First-principles data

Q: What does DFT (PBE) give for the (110) surface of CoNiSi2 (space group Pmm2) (6.6 Å film)?
A: The density of states within about 0.2 eV of the Fermi level is 0.649 states/eV per atom, the spin polarisation near the Fermi level is -1.05 % and the largest spin moment on one atom is 0.075 μB.

Q: What does PET-OMat-S+D3(BJ) (machine-learned potential) give for InGaSe2 (space group No. 160)?
A: The energy of formation is -0.50 eV per atom.